Simulation summary

| Crystal | Symmetry | Theory | E$_f$ [eV/atom] |
|---|---|---|---|
| CdAl2S4 | P-42m | hybrid DFT (HSE06) | -1.10 |